Within HSE, TiCaF₆ in C2/m is found to have a calculated maximum gap around the Fermi energy of 7.065 eV and a calculated E_gap (HOMO-LUMO) of 7.065 eV.
Within GGA-PBEsol, ZnCdMnNbO6 in P1 (remark: doubtful) is found to have a conduction-band effective mass of 1.02 m_e.
Experiment gives SrSiO3 (C2/c) a formation enthalpy of -1633.9 kJ/mol (298 K). alpha-SrSiO₃ in C2/c was studied in r2SCAN+D3(BJ)-ATM (remark: doubtful: it includes the strain energy of another functional's geometry), where its enthalpy of formation equals -3.30 eV/atom.
Within vdW-DF3-opt1, Si on the Ge site (SiGe) in NiPdGe in P4/nmm (substitution level 1/8) is found to have an average DOS within approximately ±0.4 eV of the Fermi level of 0.215 states/eV per atom.
ZnCaSrN₂ in I4mm was studied in AM05 (remark: doubtful), where its hole effective mass m_h* harmonically averaged over directions equals 0.752 m_e.
Rh₃Ir₇ (110) in C2/m (thickness t = 11.0 Å) was studied in DFT-LDA, where its calculated energy gap equals 0.00 eV.
SrCa2Zn3 in P4/mmm was studied in GGA-PBEsol, where its enthalpy of formation equals -0.18 eV/atom.
ordered Cd₀.₂₅Zn₀.₇₅Te in Pmm2 was studied in GGA-PBEsol, where its hole effective mass m_h* harmonically averaged over directions equals 0.191 m_e.
In experiments on bulk CdO (Fm-3m), the optical gap is 2.1 eV (mostly optical data, may exceed electronic gap). Within DFT-LDA, CdO (0001) in P6₃/mmc (thickness t = 4.7 Å) is found to have a calculated energy gap of 0.52 eV.
Na on the Li site (NaLi) (6-fold site) in CoMgLi₂F₆ in R3 (substitution level 1/8) was studied in r2SCAN+rVV10, where its ΔE_sub equals 0.59 eV.
Zn substituting for Ga in In3GaP3As in Amm2 (1 in 4) was studied in GGA-PBEsol, where its ΔE_sub equals 0.80 eV.
Rh₂Ir₇ in P3̄1m was studied in HSE, where its average DOS within approximately ±0.2 eV of the Fermi level equals 0.774 states/eV per atom.
A neutral native In interstitial (Inᵢ) in Sn₄InPd₃Sr₂ in P4̄m2 (30-atom supercell, elemental reference states) was studied in r²SCAN, where its energy of formation equals 0.77 eV.
zircon-type VYbO₄ (110) (thickness t = 4.9 Å) was studied in GGA-PBEsol, where its largest local spin magnetic moment μ_spin equals 0.757 μB.
AlPd₂Sc₄ (0001) in R3̄m (thickness t = 7.3 Å) was studied in PBEsol+DMFT, where its largest paramagnetic-state d-shell local moment at long times equals 0.000 μB, its largest instantaneous d-shell magnetic moment equals 0.778 μB and its quasiparticle mass enhancement equals 1.002.
Within DFT-LDA, the (001) surface of Ba2PN3 in P-1 (12.5 Å film) is found to have an E_vac − E_VBM of 2.85 eV.